Calculated properties

[rev-vdW-DF2] SiH3 on Me-amd-precovered Ru(0001) (3.1 Me-amd/nm²), 1.59 nm² cell, Me-amd: N,N'-dimethylacetamidinate: minimum bond length from adsorbed-species silicon to surface ruthenium = 2.30 Å, minimum bond length from adsorbed-species hydrogen to surface ruthenium = 1.70 Å, largest Si-H bond length inside the adsorbate = 1.81 Å